Simulation summary

In5I5Br [C2/m]; r2SCAN+rVV10; E_form -0.50 eV per atom
MoScNa2O4 [P2/m]; r2SCAN+U; E_form -2.59 eV per atom
Er(OH)3 [P63/m]; r²SCAN; E_form -2.13 eV per atom; vs measured: formation enthalpy -326.8 kcal/mol, or -2.024 eV/atom (298 K)
VCoO4 [C2/m]; r2SCAN+U; E_form -1.81 eV per atom
C14H16 [P-1]; r2SCAN+rVV10; E_form 0.05 eV per atom
CmZnSbO [P4/nmm]; r²SCAN; E_form -1.77 eV per atom
Al4Ag3MgLa2 [P-4m2]; r²SCAN; E_form -0.36 eV per atom
Ba2Mg2GeSi [P4mm]; r²SCAN; E_form -0.56 eV per atom
CeNaCsSe3 [P21/m]; r2SCAN+rVV10; E_form -1.61 eV per atom
Al3RhSr2 [P63/mmc]; r²SCAN; E_form -0.47 eV per atom
Zr6In2Al [P-62m]; r²SCAN; E_form -0.30 eV per atom
PtMnLi3O6 [C2]; r²SCAN; E_form -1.65 eV per atom
C22H16O2 [P1]; r2SCAN+rVV10; E_form -0.07 eV per atom
Zr2HfMgN [P4/mmm]; r²SCAN; E_form -0.77 eV per atom
GaAu5Sr [I-4m2]; r²SCAN; E_form -0.44 eV per atom
ZnAgMg2 [Pmmm]; r²SCAN; E_form -0.14 eV per atom
Os2RbCs3O8 [P-3m1]; r²SCAN; E_form -1.52 eV per atom
La3Ba [P4/mmm]; r²SCAN; E_form 0.06 eV per atom
CoCr(BO3)2 [R-3]; r2SCAN+U; E_form -2.22 eV per atom
MnY2C2 [Pnma]; r²SCAN; E_form -0.38 eV per atom
Mg4Cu11O15 [Pm]; r²SCAN; E_form -1.31 eV per atom
cubic strontium magnesium molybdenum oxide; r²SCAN; E_form -2.89 eV per atom
ScCu4P2 [R-3m]; r²SCAN; E_form -0.49 eV per atom
AlGa2La3 [P4/mmm]; r²SCAN; E_form -0.54 eV per atom
La3Cu4Si4 [Immm]; r²SCAN; E_form -0.56 eV per atom
LaPt2CuGa [I-4m2]; r²SCAN; E_form -0.85 eV per atom
PtU2Si3 [Pmm2]; r²SCAN; E_form -0.71 eV per atom
PtFeMo3N [P213]; r²SCAN; E_form -0.33 eV per atom
InVO4 [I41/amd]; r²SCAN; E_form -2.22 eV per atom
Sn2Ag9Ca [R-3m]; r²SCAN; E_form -0.03 eV per atom
barium ditelluride [C2/m]; r2SCAN+rVV10; E_form -1.35 eV per atom
Ti2GeH [I4/mcm]; r²SCAN; E_form -0.69 eV per atom